Calculated properties

## Zr2W2N3 [C2/m, no. 12], uniaxial strain ∥ [100]: +1.6%
r2SCAN results
electronic density of states near the Fermi level (within about 0.2 eV): 0.240 states/eV per atom
E_strained − E_unstrained: 3.196 meV atom⁻¹
σ (uniaxial, tension positive): 4.940 GPa

## cubic TiS2 [Fd-3m], -2.4% uniaxial strain along [001], other dimensions held
r²SCAN-L results
E_strained − E_unstrained: 3.734 meV atom⁻¹
σ (uniaxial, tension positive): -2.157 GPa

## Ni4Rh [I4/m]
r2SCAN results
formation enthalpy: 0.00 eV atom⁻¹

## Pt3Al [Pm-3m, no. 221], (111)-plane biaxial strain: +2%, cell clamped out of plane
PET-MAD-S 1.6 (machine-learned potential) results
E_strained − E_unstrained: 17.46 meV atom⁻¹
average in-plane stress (tensile positive): 8.959 GPa

## PtNi3Cu3Al [R3m, no. 160]
r2SCAN results
lattice constant a: 4.053 Å
lattice parameter c: 19.94 Å
theoretical density: 10.34 g/cm³
average nearest-neighbor distance ⟨dNN⟩: 2.422 Å

## LaLuCu2O4 [P-3m1, no. 164]
GAM results
atomic volume: 17.2 Å³ per atom

## HfIr [P4/mmm]
LDA results
θD^el: 256.3 K

## KAg3CdC6N6 [P312], +0.5% biaxial strain in the (0001) plane
PBEsol results
electron effective mass: 0.51 m_e